Within r2SCAN, CrB-type HfPt is found to have a mass density of 16.63 g/cm3, an energy relative to competing phases of -139 meV/atom, a cohesive energy (E_coh) of 7.24 eV per atom and a Fermi-level density of states of 0.40 per eV per atom.

In₇AlAs₈ (F-43m) was studied in r2SCAN, where its modulus of elasticity in shear equals 30 GPa and its Young's modulus E equals 78 GPa.

HfTe₄ (P4/mcc) was studied in r2SCAN+rVV10, where its modulus of elasticity in shear equals 25 GPa and its Young's modulus E equals 60 GPa.

Within derived from AMSET without the carriers' screening of phonons (r2SCAN's bands fitted to HSE06's, with spin-orbit coupling), and from the phonons' Boltzmann equation (r2SCAN), CuGaSeS (Cc) (temperature: 300) is found to have a peak dimensionless figure of merit for electron carriers at room temperature with the calculated phonon thermal conductivity κ_ph of 0.019.

half-Heusler TiNiSn was studied in r2SCAN+rVV10, where its mass density equals 7.34 g/cm3, its energy relative to competing phases equals -135 meV/atom and its cohesive energy (E_coh) equals 5.03 eV per atom. In experiments on it, the density is 7.14 g/cm³ (AgAsMg type, powder, X-ray density).

YPdPb (P-62m) was studied in r2SCAN, where its modulus of elasticity in shear equals 40 GPa and its Young's modulus E equals 105 GPa.

Within r2SCAN+rVV10, HgI7 (P-1) is found to have a modulus of elasticity in shear of 6 GPa and a Young's modulus E of 17 GPa.

PdCu₄ (Cmmm) was studied in r2SCAN, where its bulk modulus B_0 equals 168 GPa.